r2SCAN meta-GGA predicts that Sm2NiZnO6 (space group C2/m) (remark: doubtful: it includes the strain energy of another functional's geometry) has an enthalpy of formation of -2.36 eV per atom.
BEEF-vdW gives Fe5Co2Ni (space group I4/mmm) (remark: doubtful: it includes the strain energy of another functional's geometry) an enthalpy of formation of -0.04 eV per atom.
HSE06 hybrid DFT gives Ni6Mn5Fe (space group C2/m) (remark: doubtful: it relaxed to a cell whose proportions differ from the given one's by over 8%) a cell volume per atom of 13.0 Å³/atom.
DFT (PBEsol) gives Ta4AlSn (space group I422) a D(E) averaged from about 0.2 eV below to about 0.2 eV above EF of 0.714 states/eV per atom, a VRH shear modulus G of 79.21 GPa, a modulus of elasticity (Hill average) of 208.0 GPa, a C11 of 264.5 GPa, a C12 of 179.3 GPa and a C13 of 120.0 GPa.
r2SCAN meta-GGA predicts that zinc-blende BeS (+0.75% biaxial strain in the (111) plane) has a calculated minimum direct energy gap of 6.166 eV.
BLYP gives HfPdAg (space group I4mm) (+1% uniaxial strain along [110]) a calculated band gap of 0.00 eV.
TPSS gives CdSn4Te5 (space group I4/mmm) a D(E) averaged from about 0.2 eV below to about 0.2 eV above EF of 0.105 states/eV per atom.
HSE06 hybrid DFT predicts that Fr2AsOF5 (space group I4mm) (-1.6% uniaxial strain along [110]) has a cell volume per atom of 22.5 Å³/atom.
rVV10 predicts that C18H8N4O2 (space group C2/m) (-1% uniaxial strain along [100]) (remark: doubtful) has a directionally averaged hole effective mass (harmonic mean) of 1.841 m0.
AM05 gives AlYZn2 (space group Fm-3m) a calculated band gap of 0.00 eV.
GW (G₀W₀@r²SCAN) predicts that BaLi2GeSSe3 (space group P1) has a calculated minimum direct energy gap of 3.151 eV.
PBEsol+DMFT predicts that NiPdZn10 (space group Imm2) (+2.25% uniaxial strain along [010]) has a max. long-lived d moment (PM state) of 0.043 μB, a highest instantaneous on-site magnetic moment of the d electrons of 0.868 μB and a quasiparticle mass enhancement 1/Z of 1.051.
GAM gives HfFeGa2 (space group Cmcm) (remark: doubtful: it includes the strain energy of another functional's geometry) an enthalpy of formation of -0.35 eV per atom.
r2SCAN meta-GGA predicts that TaTe3Se (space group Ama2) has an enthalpy of formation of -0.35 eV per atom.
DFT-LDA gives cubic perovskite CsPbBr3 an electron effective mass of 0.19 m0.
N12 gives Co3FeNi2 (space group P3m1) (remark: doubtful: it includes the strain energy of another functional's geometry) an enthalpy of formation of 0.03 eV per atom.